DFT results

Within rev-vdW-DF2, a nanosheet of Hf₃S₂Se₂Te₂ in C2/m (1 ML) is found to have an enthalpy of formation of -1.21 eV/atom.
A neutral Se-site vacancy (site 1 of 4) in MoSeTe in P3m1 (36 atoms per supercell) was studied in DFT-LDA, where its net μ_spin per cell equals 0.002 Bohr magnetons and its largest local magnetic moment (spin contribution) equals 0.001 Bohr magnetons.